Calculated properties

[r²SCAN] Li2ZnScInSe4S (space group #8): V/N = 25 Å³ per atom
[HSE] HgWO4 (mercury tungstate) (space group #88): E_form = -1.5 eV atom⁻¹; vs observed: HgWO4 (C2/c): formation enthalpy = -937 kJ/mol (298 K)